Simulation summary

MS1 run on MoPt2Si3 (Pmc21) finished: density of states N(E) averaged over approximately EF ± 0.4 eV = 0.197 states/eV per atom
r²SCAN+rVV10 run on Sr2NiPt5Ga8 (Cm), middle impurity pair finished: density of states N(E) averaged over approximately EF ± 0.4 eV = 0.413 states/eV per atom
DFT (r2SCAN) run on CaLa2RhO6 (R-3) finished: density of states N(E) averaged over approximately EF ± 0.4 eV = 0.370 states/eV per atom, spin polarization near the Fermi level = -79.76 %, maximum local spin moment = 0.573 Bohr magnetons
DFT (r2SCAN) run on Sr2Au4InSn3 (P-4m2), Al_In defect, 1 out of 4 finished: density of states N(E) averaged over approximately EF ± 0.4 eV = 0.375 states/eV per atom
DFT-LDA run on Ca2Cu4Si3P (P4mm) finished: density of states N(E) averaged over approximately EF ± 0.4 eV = 0.262 states/eV per atom
DFT (PBEsol) run on Nb2WTiSi4 (Pmm2), Ta_W defect, 1 out of 4 finished: density of states N(E) averaged over approximately EF ± 0.4 eV = 0.503 states/eV per atom
hybrid DFT (HSE06) run on BaSrRh2Co2Sn4 (Imma) finished: density of states N(E) averaged over approximately EF ± 0.4 eV = 0.523 states/eV per atom, ΔH_mix relative to BaRhCoSn2 (P4/nmm) and SrRhCoSn2 (P4/nmm) = 2.842 meV per atom
hybrid DFT (HSE06) run on Hf2Ge (I4/mcm) finished: density of states N(E) averaged over approximately EF ± 0.4 eV = 0.320 states/eV per atom
SCAN run on Rh2Ni2AsP (P4mm), Pt_Rh defect (next to 1 P), 1 out of 8 finished: density of states N(E) averaged over approximately EF ± 0.4 eV = 0.269 states/eV per atom
hybrid DFT (HSE06) run on ZrTi3Pt4Si4 (Pm), neutral V_Ti defect (site 1 of 3), 24-atom simulation cell finished: density of states N(E) averaged over approximately EF ± 0.4 eV = 0.341 states/eV per atom
hybrid DFT (HSE06) run on Sc6Al2CO (Fm-3m) finished: density of states N(E) averaged over approximately EF ± 0.4 eV = 0.385 states/eV per atom
HSE12s run on Y-124 (Ba2YCu4O8) (Cmmm) finished: density of states N(E) averaged over approximately EF ± 0.4 eV = 0.160 states/eV per atom